Simulation summary

1. SnPt8(100) slab [I4/mmm], film 8.4 angstroms in thickness: hybrid DFT (HSE06) (remark: doubtful) average DOS within approximately ±0.2 eV of the Fermi level 0.778 states/eV per atom
2. Ti2GaC MAX phase [P63/mmc], (11-20) surface, 7.6 Å film: DFT (r2SCAN) WF 3.07 eV
3. In3Pd2 [C2/m]: DFT (r2SCAN) lattice constant a 7.905 Å, length of lattice vector b 4.569 Å, c lattice constant 5.549 Å, D_calc 9.235 g cm⁻³, average nearest-neighbor distance 2.752 Å, average distance from In to its 6 nearest neighbors 2.838 Å
4. Ba8Ir4CuAu3 [R3m]: DFT (r2SCAN) D_calc 6.880 g cm⁻³, average nearest-neighbor distance 2.917 Å, lattice constant a 9.106 Å, c lattice constant 25.43 Å, average distance from Cu to its 3 nearest neighbors 2.482 Å, average distance from Au to its 3 nearest neighbors 2.681 Å
5. AuCoRh2La6 [R3], Pt_Rh defect (next to 1 Au and 6 La), 1 of 8 replaced: DFT (r2SCAN) substitutional energy -0.82 eV
6. Cr2CuCoO8 [C2/m]: MACE-MPA-0 (machine-learned potential) volume per atom 12.7 Å³ per atom
7. Mo2Ta3(110) slab [I4/mmm], film 4.5 angstroms in thickness: N12 (remark: doubtful: it includes the strain energy of another functional's geometry) specific surface energy 2.93 J m⁻²
8. La3PSe2 [Immm], (001) surface, 12.8 Å film: DFT (PBEsol) average DOS within approximately ±0.2 eV of the Fermi level 0.486 states/eV per atom